BaRhZnIn (space group R3m, #160) by r²SCAN => shear modulus G 15.0 GPa, tensile modulus 40.9 GPa, Poisson's ratio 0.37, crystallographic density D_x 6.66 g/cm³, bulk modulus (K) 50.3 GPa, universal anisotropy index (5G_V/G_R + K_V/K_R − 6) 0.32
ScPdCu (space group Cmcm, #63) by r²SCAN => shear modulus G 36.3 GPa, tensile modulus 99.1 GPa, Poisson's ratio 0.37, crystallographic density D_x 7.30 g/cm³, bulk modulus (K) 122 GPa, universal anisotropy index (5G_V/G_R + K_V/K_R − 6) 0.36